DFT-PBEsol predicts that Al1 In3 Mg2 Te8 in C2 has a m$_e$* of 0.13 mₑ. mBEEF gives a Pb substitutional on In in B2 RhIn (1 out of 16) a density of electronic states g(E) within roughly 0.4 eV on either side of the Fermi level of 0.544 states/eV per atom. DFT-PBEsol predicts that a P substitutional on Se (site 1 of 3) in Cd1 Hg3 Se4 in Pmn2$_1$ (1 out of 16) has a substitutional energy of 1.37 eV. LAK predicts that an As substitutional on C in C1 N1 in Pnnm (1 out of 16) has a total spin moment m$_s$ of the cell of 1 μ_B and a maximum local spin moment of 0.223 μ_B. DFT-r2SCAN gives a (001) slab of Mg1 O4 Ru1 in P2$_1$/c (10.0 Å thick film) a surface energy σ of 1.13 J/m2. DFT-r2SCAN predicts that a Br substitutional on Se (6-fold site) in Ba3 Mg1 Se8 Y3 in R$\bar{3}$m (1 out of 16) (remark: doubtful) has a substitutional energy of 1.32 eV. MS1 gives a Lu substitutional on Sr in Al4 O7 Sr1 in C2/c (1 out of 4) a calculated largest gap near E$_F$ of 4.304 eV and a calculated energy of the lowest unoccupied state relative to the highest occupied state of 0.000 eV. As measured, Al4 O7 Sr1 (C2/c) has an optical gap of 5.11 eV (powder, doped with 15% Dy3+, combustion synthesis, UV absorption). DFT-r2SCAN gives a (11$\bar{2}$0) slab of Ba1 Cu2 Ni1 in R$\bar{3}$m (8.3 Å thick film) a density of electronic states g(E) within roughly 0.2 eV on either side of the Fermi level of 0.573 states/eV per atom. BEEF-vdW predicts that a (001) film of HfNb2Ge (about 8 Å thick (on the ordered crystal's own axes), with Zr for the outermost Nb) has a WF of 4.10 eV. DFT-PBEsol predicts that a Gd substitutional on Ba in scheelite-type BaWO$_4$ in I4$_1$/a (1 out of 4) has a length of lattice vector a of 5.510 Å, a c of 12.08 Å, an average of the 8 shortest interatomic distances from the doping site of 2.485 Å and a lattice volume change on a per-atom basis of -7.008 %. DFT-PBEsol gives a neutral Rb antisite on the Cs site in Br5 Cs1 Mg1 Rb2 in Immm (pure-element reservoirs, 36-atom supercell) a formation energy E$_f$ of 0.26 eV. DFT-r2SCAN predicts that Ca3 Ni1 Pd1 in P2$_1$/m has a volume of 25.0 Å^3/atom. DFT-PBEsol predicts that a (100) slab of Mg2 S1 Se1 in Pmmn (5.6 Å thick film) has an electron affinity χ of 4.24 eV. r2SCAN+D4 gives a neutral Ba vacancy defect in Ba1 Br2 O6 in C2/c (pure-element reservoirs, 36-atom supercell) (remark: doubtful: it includes the strain energy of another functional's geometry) a formation energy E$_f$ of 12.74 eV. DFT-r2SCAN predicts that a neutral As vacancy defect (site 1 of 3) in Al3 As3 In2 Sb2 in Imm2 (cell size N$_{atoms}$ = 50) has an average outward displacement of the defect's nearest neighbors of -0.406 Å and a max. displacement of host atoms of 0.996 Å. HSE03 predicts that a Cd substitutional on Au (site 1 of 2) in Ag1 Au3 La2 in Fmmm (1 out of 18) has a density of electronic states g(E) within roughly 0.4 eV on either side of the Fermi level of 0.650 states/eV per atom. SevenNet-0+D3(BJ) (machine-learned potential) gives a neutral N vacancy defect in N2 O1 Zr2 in I4/mmm (pure-element reservoirs, 25-atom supercell) a formation energy E$_f$ of 4.13 eV. WC predicts that Cd substituting for Ga in Zn2Ga in I4/mmm (1 in 9) has a density of electronic states g(E) within roughly 0.4 eV on either side of the Fermi level of 0.241 states/eV per atom. r2SCAN+D3(BJ) predicts that a two-dimensional crystal of Ni1 Se1 in R$\bar{3}$m (3 layers thick) has a mean distance to the closest neighbouring atom of 2.301 Å, a geometric thickness (center to center of the outermost atoms) of 15.24 Å and an average interlayer spacing of 6.022 Å. MS-PBEl predicts that Na substituting for Si in Zr2Si in I4/mcm (6.25% Na) has a density of electronic states g(E) within roughly 0.4 eV on either side of the Fermi level of 0.603 states/eV per atom. DFT-PBEsol predicts that a (100) slab of B1 Ga2 N2 P1 in Imm2 (6.4 Å thick film) has an electron affinity χ of 3.72 eV. TM gives a neutral Ge vacancy defect (site 2 of 2) in C3 Ge1 Si1 in Cm (pure-element reservoirs, 50-atom supercell) (remark: doubtful: it includes the strain energy of another functional's geometry) a formation energy E$_f$ of 0.92 eV. SCAN+rVV10 gives C5 Nb1 Zr4 in I4/mmm a heat of formation of -0.97 eV per atom. PET-MAD-S 1.6 (machine-learned potential) gives the (010) surface of Ba2Ag2Sn in C2/c (6.3 Å film) a surface energy σ of 0.64 J/m2.